Within r²SCAN, HfW (Cmmm) is found to have a lowest zone-center optical phonon frequency (negative if imaginary) of 89.12 cm-1.
Within GGA-PBEsol, PaIr3 (Pm-3m) (-1.2% biaxial strain in the (001) plane) is found to have a lowest zone-center optical phonon frequency (negative if imaginary) of 130.3 cm-1.
Al3Te4 (Fd-3m) (keeping the In3Te4 lattice) was studied in r²SCAN, where its lowest zone-center optical phonon frequency (negative if imaginary) equals 48.11 cm-1.
ScBN2 (R3m) was studied in PET-MAD-S 1.6 (machine-learned potential), where its lowest zone-center optical phonon frequency (negative if imaginary) equals 55.05 cm-1.
Cd2HgZn3Te6 (P3m1) was studied in MACE-MPA-0+D3(BJ) (machine-learned potential), where its lowest zone-center optical phonon frequency (negative if imaginary) equals 17.42 cm-1.
AlB2-type vanadium diboride was studied in r²SCAN, where its lowest zone-center optical phonon frequency (negative if imaginary) equals 464.8 cm-1.
Sr2RuNbO6 (P4/mmm) was studied in SevenNet-0 (machine-learned potential), where its lowest zone-center optical phonon frequency (negative if imaginary) equals 56.70 cm-1.
CaSrO4 (I422) (+3% uniaxial strain along [001]) was studied in CHGNet 0.3.0 (machine-learned potential), where its lowest zone-center optical phonon frequency (negative if imaginary) equals 72.23 cm-1.
Within Tersoff (force field), Ge5Si3 (P3m1) (+2.4% uniaxial strain along [1-100]) is found to have a lowest zone-center optical phonon frequency (negative if imaginary) of 71.86 cm-1.
Within GGA-PBEsol, rock-salt ZrN (Fm-3m) (-3% biaxial strain in the (001) plane) is found to have a lowest zone-center optical phonon frequency (negative if imaginary) of 466.6 cm-1.
NbFe2Al (Fm-3m) (keeping the VFe2Al lattice) was studied in SevenNet-0 (machine-learned potential), where its lowest zone-center optical phonon frequency (negative if imaginary) equals 198.9 cm-1.
Pb3Si3CGe5 (P3m1) was studied in PET-OMat-S (machine-learned potential), where its lowest zone-center optical phonon frequency (negative if imaginary) equals 22.90 cm-1.
Within GGA-PBE, hexagonal WC (P-6m2) (-1.5% biaxial strain in the (0001) plane) is found to have a lowest zone-center optical phonon frequency (negative if imaginary) of 593.2 cm-1.
In5GaN6 (Pmm2) was studied in GFN1-xTB (tight binding), where its lowest zone-center optical phonon frequency (negative if imaginary) equals 55.41 cm-1.
Within r²SCAN, Hf2SnSiO8 (I-4m2) (+4.5% (100) biaxial strain) is found to have a lowest zone-center optical phonon frequency (negative if imaginary) of -35.30 cm-1, an average high-frequency dielectric constant of 4.057 and a long-wavelength index of refraction (isotropic average) of 2.014.
Ag3In (P-3m1) (-1.2% (0001) biaxial strain) was studied in GGA-PBEsol, where its lowest zone-center optical phonon frequency (negative if imaginary) equals 48.87 cm-1.